Simulation summary

formula & space group & case & method & ΔE$_{f}$ [eV/atom] & experimental value \\
\hline
hexagonal Lu$_{3}$H$_{2}$Te$_{3}$F & P$\bar{6}$m2 & - & r2SCAN+rVV10 & -1.7 & - \\
CsBaFe4As4 & Cmmm & - & r²SCAN & -0.5 & - \\
NaCu5S3 & P6322 & - & GGA-PBE & -0.4 & - \\
tetragonal BaCdO$_{2}$ & P4/mmm & - & r²SCAN & -1.9 & - \\
cubic LiNi$_{7}$ & Fm$\bar{3}$m & - & r²SCAN & 0.0 & - \\
cubic Ti$_{2}$CoBe & Fm$\bar{3}$m & - & GGA-PBE & -0.2 & - \\
orthorhombic Li$_{12}$O$_{5}$N$_{2}$ & Pmmm & - & r²SCAN & -1.6 & - \\
cubic Ti$_{2}$H & Pn$\bar{3}$m & - & r²SCAN & -0.2 & - \\
Be3SbN3 & P-3 & - & r2SCAN+rVV10 & -0.6 & - \\
rhombohedral Mn$_{2}$GeRuO$_{6}$ & R$\bar{3}$ & - & r2SCAN+U & -1.8 & - \\
SnS & P213 & - & GGA-PBE & -0.4 & SnS (Pnma): formation enthalpy = -105 kJ/mol \\
Ba2ScRuO6 & Fm-3m & - & HSE06 & -2.6 & - \\
Ta6W4Al5 & Cmmm & - & GGA-PBE & -0.2 & - \\
orthorhombic SrNiF$_{4}$ & Cmc2$_{1}$ & - & r²SCAN & -3.2 & - \\
monoclinic V$_{2}$SiO$_{7}$ & C2 & - & GGA-PBE & -2.4 & - \\
monoclinic SrGa$_{2}$As$_{2}$ & P2/m & - & r²SCAN & -0.8 & - \\
monoclinic Ni$_{3}$Fe$_{2}$O$_{6}$ & C2/m & - & r2SCAN+U & -1.4 & - \\
hexagonal CsRhO$_{2}$ & P6$_{3}$/mmc & - & r2SCAN+rVV10 & -1.1 & - \\
tetragonal Mg$_{4}$Ni$_{3}$O$_{8}$ & I4/mmm & - & r²SCAN & -2.1 & - \\
Cs2LuInCl6 & R-3 & - & r2SCAN+rVV10 & -2.2 & - \\
orthorhombic Cs$_{3}$AgSi$_{5}$ & Imm2 & - & r²SCAN & 0.0 & - \\
Ti$_{2}$SiC MAX phase & - & - & r²SCAN & -0.9 & - \\
BiIrS3 & Pnma & - & r2SCAN+rVV10 & -0.5 & - \\
orthorhombic TiMn$_{2}$Si$_{6}$ & C222 & treated as non-magnetic & r²SCAN & -0.2 & - \\
rhombohedral manganese(III) oxide (Mn$_{2}$O$_{3}$) & R$\bar{3}$ & - & r2SCAN+U & -2.0 & Mn2O3 (phase not stated): formation enthalpy = -974.9 kJ/mol, or -2.0208 eV/atom (298 K) \\
tetragonal BaB$_{2}$Se$_{4}$ & I4/m & - & r²SCAN & -0.8 & - \\
Li2Th2CAs2 & R-3m & - & r²SCAN & -0.9 & - \\
tetragonal Nb$_{5}$Ir$_{13}$Pd$_{2}$ & I4/mmm & - & r²SCAN & -0.6 & - \\
KAgSe & P4/nmm & - & rev-vdW-DF2 & -0.7 & - \\
monoclinic Fe$_{3}$(HPO$_{4}$)$_{2}$(OH)$_{5}$·2H$_{2}$O & Cm & - & r2SCAN+U+rVV10 & -1.5 & - \\
BaSrHf2O6 & Pmc21 & - & r²SCAN & -3.6 & - \\
Sc2Ir4PtAlB2 & P4/mbm & - & r²SCAN & -1.0 & - \\